First-principles data

Crystal & Space group & System & Theory & Remark & Result & lab value \\
\hline
ScAgGe2 & P4/nmm, #129 & - & hybrid DFT (HSE06) & - & mean density of states in a window of roughly ±0.2 eV centred on EF 0.397 states/eV per atom; Hill shear modulus 48.28 GPa; Hill-averaged Young's modulus 122.8 GPa; elastic constant C11 145.8 GPa; elastic constant C12 77.90 GPa; elastic constant C13 56.62 GPa & - \\
WMoGeSi3 & P4mm, #99 & +0.75% biaxial strain in the (001) plane & LAK & - & mean density of states in a window of roughly ±0.2 eV centred on EF 0.070 states/eV per atom & - \\
Pd3Mg & I4/mmm, #139 & - & SCAN & doubtful: the average over energy may be far from the value at the Fermi level itself, and can even change the other way & mean density of states in a window of roughly ±0.2 eV centred on EF 0.665 states/eV per atom & - \\
FePd & Pmma, #51 & - & DFT (LDA) & - & mean density of states in a window of roughly ±0.2 eV centred on EF 0.831 states/eV per atom; average vF 3.186 10⁵ m/s; spin polarization P close to the Fermi level -66.59 %; maximum spin magnetic moment on a single atom 2.702 μ_B; magnetocrystalline anisotropy per atom (positive favours an easy axis over an easy plane) 0.028 meV per atom; volumetric magnetocrystalline anisotropy Kmc (positive for easy axis, negative for easy plane) 0.351 MJ/m³ & FePd (CuAu (L1_0) type, ordered, P4/mmm): ordered moment 2.9 μB (for Fe, extrapolated to 0 K, neutron diffraction and magnetization); FePd (L1_0): magnetic anisotropy constant 1.8 MJ/m³ (298 K, uniaxial constant Ku) \\
TaCu2 & Fd-3m & -0.8% biaxial strain in the (110) plane & OFR2 & - & mean density of states in a window of roughly ±0.2 eV centred on EF 1.778 states/eV per atom & - \\
Sb2AuTe4 & P3m1, #156 & - & OFR2 & - & mean density of states in a window of roughly ±0.2 eV centred on EF 0.498 states/eV per atom & - \\
Pd2Ge & P4/nmm & +2.4% biaxial strain in the (001) plane, other dimensions held & SG4 & - & mean density of states in a window of roughly ±0.2 eV centred on EF 0.198 states/eV per atom; E_strain 18.14 meV per atom; mean in-plane stress σ∥ (positive = tensile) 7.650 GPa & - \\
Hf2CrN & P6_3/mmc, #194 & - & DFT-PBEsol & not the ground state & mean density of states in a window of roughly ±0.2 eV centred on EF 0.593 states/eV per atom; spin polarization P close to the Fermi level -9.37 %; maximum spin magnetic moment on a single atom 2.086 μ_B & - \\
LuRh2Ni & P4/mmm, #123 & - & mTASK & - & mean density of states in a window of roughly ±0.2 eV centred on EF 1.026 states/eV per atom; average vF 3.556 10⁵ m/s & - \\
PtRu8 & I4/mmm, #139 & - & r2SCAN+SOC & - & mean density of states in a window of roughly ±0.2 eV centred on EF 1.020 states/eV per atom & - \\
Ti2SnSe6 & P-31m, #162 & at 2 GPa & TPSS & - & mean density of states in a window of roughly ±0.2 eV centred on EF 0.312 states/eV per atom & - \\
TiMn2Se6 & P-3m1, #164 & - & DFT (LDA) & - & mean density of states in a window of roughly ±0.2 eV centred on EF 0.497 states/eV per atom; spin polarization P close to the Fermi level -25.84 %; maximum spin magnetic moment on a single atom 3.043 μ_B & - \\
GeBi2Se2Te2 & R-3m, #166 & - & hybrid DFT (HSE06) & - & mean density of states in a window of roughly ±0.2 eV centred on EF 0.371 states/eV per atom & - \\
TaC2 & P6/mmm, #191 & - & LDA+SOC & - & mean density of states in a window of roughly ±0.2 eV centred on EF 0.470 states/eV per atom; average vF 7.465 10⁵ m/s & - \\
Ca2N2Br & C2/c, #15 & +1% biaxial strain in the (010) plane & DFT-PBEsol & doubtful: the average over energy may be far from the value at the Fermi level itself, and can even change the other way & mean density of states in a window of roughly ±0.2 eV centred on EF 0.406 states/eV per atom & - \\
PbZnTe2 & R-3m, #166 & at 1.5 GPa & DFT-PBEsol & - & mean density of states in a window of roughly ±0.2 eV centred on EF 0.232 states/eV per atom; average vF 6.334 10⁵ m/s & - \\
Pd3Co2In2 & C2/m, #12 & +1.5% biaxial strain in the (100) plane & DFT-PBEsol & doubtful: the average over energy may be far from the value at the Fermi level itself, and can even change the other way & mean density of states in a window of roughly ±0.2 eV centred on EF 0.882 states/eV per atom & - \\
Fe3Ni & Cmmm, #65 & - & DFT (LDA) & - & mean density of states in a window of roughly ±0.2 eV centred on EF 1.127 states/eV per atom; average vF 2.811 10⁵ m/s; spin polarization P close to the Fermi level -4.54 %; maximum spin magnetic moment on a single atom 2.348 μ_B & - \\
YAu2Sn2 & P4/nmm, #129 & on the lattice of YCu2Sn2 & DFT (r2SCAN) & - & mean density of states in a window of roughly ±0.2 eV centred on EF 0.324 states/eV per atom & - \\
V3InN & Pm-3m, #221 & - & MS2 & - & mean density of states in a window of roughly ±0.2 eV centred on EF 1.316 states/eV per atom & - \\
anti-CdI2-type Ta2C & - & +1.12% shear strain between [1-100] and [0001] & DFT (r2SCAN) & doubtful: the k-mesh, or the interpolation on it, may be too coarse & mean density of states in a window of roughly ±0.2 eV centred on EF 0.232 states/eV per atom & - \\
Na2Ga2GeSn & P-6m2 & - & hybrid DFT (HSE06) & doubtful & mean density of states in a window of roughly ±0.2 eV centred on EF 0.354 states/eV per atom & - \\
V5Al2C3 & R-3m, #166 & - & rVV10+SOC & - & mean density of states in a window of roughly ±0.2 eV centred on EF 0.521 states/eV per atom & - \\
In4BP5 & R3m & on the lattice of Ga4BP5 & optB88-vdW & - & mean density of states in a window of roughly ±0.2 eV centred on EF 0.037 states/eV per atom & - \\
FeAu2Ga & Fm-3m, #225 & - & DFT-PBEsol & not the ground state & mean density of states in a window of roughly ±0.2 eV centred on EF 1.123 states/eV per atom; average vF 2.798 10⁵ m/s; spin polarization P close to the Fermi level -73.64 %; maximum spin magnetic moment on a single atom 2.900 μ_B; magnetocrystalline anisotropy per atom (positive favours an easy axis over an easy plane) 0.000 meV per atom; volumetric magnetocrystalline anisotropy Kmc (positive for easy axis, negative for easy plane) 0.000 MJ/m³ & - \\
Hf4FeCu3 & Pmmm & - & DFT (r2SCAN) & doubtful: a missing or small moment may come from starting with too little spin, or none & mean density of states in a window of roughly ±0.2 eV centred on EF 0.906 states/eV per atom & - \\
Ag5Cu3 & I4mm & - & DFT (LDA) & - & mean density of states in a window of roughly ±0.2 eV centred on EF 0.259 states/eV per atom & - \\
Cs2TaCl6 & P-3m1, #164 & - & MS-PBEl & - & mean density of states in a window of roughly ±0.2 eV centred on EF 1.446 states/eV per atom & - \\
WPd2Pt & I4/mmm, #139 & +4.5% biaxial strain in the (001) plane & DFT (r2SCAN) & - & mean density of states in a window of roughly ±0.2 eV centred on EF 0.726 states/eV per atom; average vF 3.950 10⁵ m/s; E_strain 61.15 meV per atom; mean in-plane stress σ∥ (positive = tensile) 12.69 GPa & - \\
Sr3C & Cmme & at 0.5 GPa & optB88-vdW & - & mean density of states in a window of roughly ±0.2 eV centred on EF 1.015 states/eV per atom & - \\
LaSn & Cmcm, #63 & +1.5% shear strain between [100] and [010] & DFT (r2SCAN) & - & mean density of states in a window of roughly ±0.2 eV centred on EF 0.744 states/eV per atom; average vF 3.529 10⁵ m/s; E_strain 0.644 meV per atom; τ 0.427 GPa & - \\
Hf3SSe3Te2 & Cm, #8 & -2.25% uniaxial strain along [010], other dimensions held & DFT (LDA) & - & mean density of states in a window of roughly ±0.2 eV centred on EF 0.141 states/eV per atom & - \\